At the DFT (r2SCAN) level, a (001) surface slab of Au5Zn2Ga2 (slab thickness of about 10 Å, indexed in the ordered cell, Au atoms nearest the surface replaced with Ag) shows a density of states within about 0.2 eV of the Fermi energy of 0.237 states/eV per atom.